First-principles data

ordered Hf0.8Zr0.2S2 in C2/m, no. 12, +4.5% shear strain between [010] and [001] by HSE06+D3(BJ) -> theoretical minimum direct band gap 1.788 eV
RbPbBr3 in R-3c, no. 167 by DFT (PBEsol) -> theoretical minimum direct band gap 1.961 eV
AgC2N3 in Pnma, no. 62, at 8 GPa by hybrid DFT (HSE06) -> theoretical minimum direct band gap 4.764 eV
NaBeBi in P4/nmm, no. 129 by PBE0 -> theoretical minimum direct band gap 1.502 eV
beta-Li3PO4 by hybrid DFT (HSE06) -> theoretical minimum direct band gap 7.959 eV; vs lab value: Li3PO4 (γ, Pnma): band gap = 8.0 eV (single crystal)
Gd2S3-type Y2O3, +1.6% biaxial strain in the (001) plane by SOGGA11-X -> theoretical minimum direct band gap 6.389 eV; vs lab value: unstrained Y2O3 (Ia-3): band gap = 5.6 eV (approximate)
La6BiSbS6 in Cm by hybrid DFT (HSE06) -> theoretical minimum direct band gap 1.567 eV
K2SrCd2Te4 in C2/m, -1.6% biaxial strain in the (010) plane by hybrid DFT (HSE06) -> theoretical minimum direct band gap 2.019 eV, strain energy 2.522 meV per atom, mean biaxial stress (tension positive) -0.609 GPa
SnGe5Se12 in C2, no. 5, +2% uniaxial strain along [100] by hybrid DFT (HSE06) -> theoretical minimum direct band gap 2.567 eV
CaLi4P2 in R-3m by DFT (r2SCAN) -> theoretical minimum direct band gap 2.495 eV
WInO4 in P-3m1, -3% biaxial strain in the (10-10) plane, other dimensions held by hybrid DFT (HSE06) -> theoretical minimum direct band gap 4.663 eV, strain energy 9.346 meV per atom, mean biaxial stress (tension positive) -2.468 GPa
PbGeTeO6 in P-6c2 by MN15-L -> theoretical minimum direct band gap 3.412 eV
LiAg2PCl6 in R3, no. 146 by DFT (PBEsol) -> theoretical minimum direct band gap 2.810 eV
C6H12Cl2HgN4O3 in P-1 by rVV10 -> theoretical minimum direct band gap 2.637 eV
In2Al4As3P3 in P3m1, no. 156, +1.5% biaxial strain in the (0001) plane, other dimensions held by hybrid DFT (HSE06) -> theoretical minimum direct band gap 1.752 eV, orientationally averaged effective hole mass (harmonic average) 0.290 m0, strain energy 5.702 meV per atom, mean biaxial stress (tension positive) 2.546 GPa
GaAl4BP6 in Cm, +3% uniaxial strain along [010] by DFT (LDA) -> theoretical minimum direct band gap 0.991 eV
Mg4SnSe5 in R-3m, no. 166, +2.25% shear strain between [0001] and [11-20] by hybrid DFT (HSE06) -> theoretical minimum direct band gap 1.993 eV, orientationally averaged effective hole mass (harmonic average) 0.594 m0
CsCl-type SrO, at 10 GPa by rSCAN -> theoretical minimum direct band gap 3.324 eV; vs lab value: SrO (phase not stated) at ambient pressure: smallest direct gap = 5.79 eV (2 K, at X)
C24H12B2N4S4 in P-1, no. 2, at 0.5 GPa by DD-r2SCANH (remark: doubtful: the k-mesh, or the interpolation on it, may be too coarse) -> theoretical minimum direct band gap 1.505 eV
C8H9IN2O3 in P-1, no. 2 by HSE03+SOC -> theoretical minimum direct band gap 4.033 eV
CaB2S4 in I4/m, no. 87 by DFT (r2SCAN) -> theoretical minimum direct band gap 3.192 eV
Ca3MgS4 in Cmmm by PBE0 -> theoretical minimum direct band gap 4.282 eV, median photon energy hν for optical transitions 8.383 eV
CsInSe in P4/nmm, no. 129 by optB88-vdW -> theoretical minimum direct band gap 0.571 eV
Li9BiSb2 in Immm by evGW@r2SCAN -> theoretical minimum direct band gap 1.407 eV